Calculated properties

Compound; Space group; System; Method; Remark; Result
interstitial Ga atom in phosphosilicate glass with P/Si ratio 1/8; -; charge 0 e, most stable site in each amorphous cell, cell-averaged; r²SCAN; the glass is a bond-switching model; "Bader charge of Ga 1.35 e; total magnetisation 1 μ_B"
rupture of the silicon–oxygen bond of the low-k organosilicate model compound Si(CH₃)₂(OH)-OSi(OH)₃ by the F⁻ anion in an aqueous medium; -; 3 more waters included explicitly, 1 mol dm⁻³ etchant, proceeds directly with no adduct; ωB97M-V/SMD//B3LYP-D4; "this method missed its lab check; a lower path may exist"; "Δ‡G at 25 °C (greatest increase from the reactants or any preceding local minimum) 99.4 kJ/mol; decadic logarithm of the Eyring–Polanyi rate per bond in s⁻¹ at 25 °C with etchant at 1 mol dm⁻³ -4.6; Eyring log(k2/M⁻¹ s⁻¹) per bond at 25 °C and infinite dilution -4.6"
reaction Al(dmap)(CH3)* → Al(dmap)* + CH3* on Cu(111); -; dmap: 1-dimethylamino-2-propoxide; harmonic transition-state theory on r2SCAN+rVV10//rev-vdW-DF2; the same calculation in rev-vdW-DF2 missed its lab check on barriers; "log10 of the forward rate coefficient in s⁻¹ at 200 °C 5.2; log10 of the forward rate coefficient in s⁻¹ at 300 °C 6.5; log10 of the forward rate coefficient in s⁻¹ at 400 °C 7.5; log10 of the reverse rate coefficient in s⁻¹ per surface site at 300 °C, for unit coverages of the reacting species 9.2"
amorphous WO₃ with 4.1 × 10¹⁴ OH/cm² (model of W native oxide); -; "reaction O-H* + Ru(EtCp)2 → O-Ru(EtCp)* + EtCpH (Ru(EtCp)2 = bis(ethylcyclopentadienyl)ruthenium) at a full inhibitor layer of butylphosphonic acid (bound by BuPO3H2 + OH* → PC4H10O3* + H2O; 1.4 per nm²), less one molecule per cell,, 1.46 nm² supercell"; rev-vdW-DF2//r2SCAN+rVV10; "not checked against measurements; one patch of a glass that a learned potential made; the separated products may be too high"; reaction energy between isolated reactants and isolated products 0.61 eV
B migration at Ru(0001) (toward the bulk); -; B areal density 1.7 nm⁻², from the energetically preferred site in the top 2.15 Å to that 2.15–4.3 Å below the surface; rev-vdW-DF2 + harmonic transition-state theory; not checked against measurements; "log₁₀ k (T = 200 °C, k in s⁻¹) -15.0; log₁₀ k (T = 300 °C, k in s⁻¹) -10.2; log₁₀ k (T = 400 °C, k in s⁻¹) -6.8"
amorphous InGaZnO₄; -; "H atom (of a hydroxyl; nearest O at 0.988 and 1.87 Å; its O has Ga at 1.90 Å (which has 4 O), In at 2.25 Å (6 O)) at interstitial H (charge -1; as a hydroxyl; nearest metals Ga at 2.4 Å, In at 2.6 Å, Ga at 2.7 Å, Zn at 2.8 Å and In at 3.3 Å)"; HSE06 on r2SCAN geometries; "such values missed their lab check, which had only other elements; a learned potential made the glass; it may ionize in a larger cell; metals trap two of the electrons, and in HSE06 such forms are almost never as stable as charge +1"; "²H quadrupole coupling C_Q (eQV_zz/h) 0.231 MHz; ηQ 0.08"
initially bare monoclinic ZrO2(-111), after replacing 1.5 O per nm² by S; -; 1.33 nm² cell; r2SCAN+rVV10; -; "vacuum-referenced VBM of the slab's upper half -7.19 eV; LUMO energy of the top half of the slab with respect to the vacuum level -3.28 eV"
Co substituting for Al at the Σ3 (112)[1-10] symmetric tilt grain boundary in CsCl-type RuAl; -; most stable site, one solute atom per 0.87 nm²; r²SCAN; the host has moments that may be an artifact; "d_min(Co-Ru) at the Co solute 2.49 Å; d_min(Co-Al) at the Co solute 2.99 Å; atoms-in-molecules (AIM) charge of the Co solute atom 0.24 e; m_Hirshfeld of the Co solute 1.87 μ_B; Voronoi volume of the Co solute 13.3 Å³"
α-quartz SiO2(0001) with 9.7 geminal silanols per nm²; -; "etch step (*O)SiF3 + MeOH(g) → *OH + SiF3(OCH3)(g) (MeOH breaking the last Si-O back bond; once the site has reacted with 1 HF), 1.44 nm² cell"; r2SCAN+rVV10; not checked against measurements; "E_ads of the reactant (negative if bound) -0.69 eV; ΔE_rxn with reactants and products at infinite separation 0.35 eV; ΔE_rxn (separated reactants → separated products, best site found) 0.12 eV; E(adsorbed products) − E(separated reactants) -0.09 eV"
NiCl₂(101̄4) surface; -; reaction Ni(NMe3)2* + 2 Cl* → Ni vacancy + NiCl2(NMe3)2(g) at a top Ni atom (originally bonded to 5 Cl), 1.44 nm² surface cell; HSE06-D3(BJ)//r2SCAN+rVV10; not checked against measurements; desorption energy of the volatile etch product 1.78 eV
a-HfO₂ with an OH site density of 6.7 sites/nm²; -; "reaction O-H* + Hf(NMe2)4 → O-Hf(NMe2)3* + HNMe2 (Hf(NMe2)4 = tetrakis(dimethylamido)hafnium) at a full inhibitor layer of hexamethyldisilazane (bound by SiMe3(NHSiMe3) + H* → SiC3H9* + SiC3H11N; 2.5 per nm²), lateral cell area 1.19 nm², under 10 Pa of gas"; transition-state theory on optB88-vdW//r2SCAN+rVV10; "not checked against measurements; one patch of a glass that a learned potential made; the top may be a constrained point on the way into the layer; with estimated vibrations"; "Arrhenius parameter Ea for the rate constant from the adsorbed state at 250 °C 1.39 eV; log10 of the rate constant from the adsorbed state in s⁻¹ at 250 °C -3.6; log10 of the probability of reaction per gas-surface collision at 250 °C -13.4"
Pca2₁ Hf₀.₅Zr₀.₅O₂; -; (001)-oriented film, ε = +3% (biaxial), one Hf₁₆Zr₁₆O₆₄ special quasirandom structure, monodomain, x1 along the long cell axis, x3 along P referenced to fluorite; PBEsol; not checked against measurements; effective piezoelectric coefficient d33,f of a clamped film along the film normal -7.59 pm/V
CuAl2; I4/mcm; interstitial H, under 1 bar of H2, if no compound forms; r2SCAN+rVV10 on rescaled r2SCAN geometries; not checked against measurements; "base-10 logarithm of the solid solubility of hydrogen at 100 °C in atoms per matrix atom -8.7; base-10 logarithm of the solid solubility of hydrogen at 400 °C in atoms per matrix atom -6.2; base-10 logarithm of the solid solubility of hydrogen at 800 °C in atoms per matrix atom -5.0"
the reaction CCHCH(O)CH2CC* → CCCH2CH(O)CC* + H* on W(110); -; -; RPBE//rev-vdW-DF2; not checked against measurements; reaction energy E_rxn, non-interacting separate adsorbates -0.15 eV
CH₃Cl/Mo(110); -; -; detailed balance with unit sticking on optB88-vdW//rev-vdW-DF2; the same calculation in rev-vdW-DF2 missed its lab check on binding energies; "log10(kd/s⁻¹) for desorption at 200 °C 8.4; log10(kd/s⁻¹) for desorption at 300 °C 9.6; log10(kd/s⁻¹) for desorption at 400 °C 10.3"
Ta2C; P-3m1; H trapped at a vacancy of C, H next to 6 Ta; r²SCAN; not checked against measurements; "Eb of interstitial H to the vacancy (no ZPE, Eb > 0 for attraction) 0.44 eV; vacancy trapping energy of interstitial hydrogen with zero-point correction (positive when trapping is favorable) 0.58 eV"